Calculated properties

With OFR2, we obtain for Ir4Fe11Mn in #221 (remark: doubtful: it includes the strain energy of another functional's geometry) a formation energy referenced to the Fm-3m phases of Fe3Ir and Mn3Ir of 8.905 meV/atom.